Calculated properties

| crystal | space group | system | theory | mean atomic volume [Å3/atom] |
|---|---|---|---|---|
| B2SbAs | P-4m2 | - | r2SCAN | 15.9 |
| orthorhombic HfSnSi2O8 | #44 | at 5 GPa | PBEsol | 9.9 |